Computed values

C2H6N10O2 in P-1 (at 3 GPa) was studied in LDA, where its conduction-band effective mass equals 2.97 m₀.

Within SCAN, Sc5CoGa4 in P4/mmm is found to have a calculated energy band gap of 0.00 eV.